r2SCAN meta-GGA predicts that the (100) surface of CaLaAl3O7 [Cmm2] (ending in half a plane of O over La2Al2O4, from the bulk band edges) has an electron affinity (EA) of 1.46 eV. HSE06 hybrid DFT predicts that a (0 0 1)-oriented Sr2Ga2S5 surface [Pbca] (outermost layer S, subsurface Sr, from the bulk band edges) has an ionization potential of 5.52 eV. r2SCAN+rVV10 gives the (11-1) surface of Ba3Si2As4 [C2/c] (ending in Ba over As, from the bulk band edges) an electron affinity (EA) of 1.47 eV. r2SCAN meta-GGA predicts that a random alloy of Nb5SeTe3 [I4/m] has an average Nb–Se nearest-neighbor distance of 2.71 Å and an average Nb–Te nearest-neighbor distance of 2.86 Å. r2SCAN+rVV10 gives a (2 0 -1)-oriented K2SmP2S7 surface [C2] (outermost layer S, subsurface SmS3, from the bulk band edges) (remark: 4f levels left out) an ionization potential of 5.72 eV. r2SCAN meta-GGA gives a (1 1 0)-oriented Mg2Pt surface [I4/mcm] (outermost layer half a plane of Mg, subsurface Mg) a change in distance of the outermost Mg atoms from the slab midplane on relaxation of -0.18 Å. r2SCAN+rVV10 with HSE06 band edges gives a Mo vacancy defect (VMo) in 2H-MoSe2 [P6_3/mmc] (in the growth that favours it most) an energy of formation for net charge -4 with the electron chemical potential at the VBM of 8.36 eV. r2SCAN+rVV10 predicts that a (0 0 1)-oriented PbVO3Cl surface [Pnma] (outermost layer O, subsurface PbO2) has a change in distance of the outermost O atoms from the slab midplane on relaxation of 0.04 Å.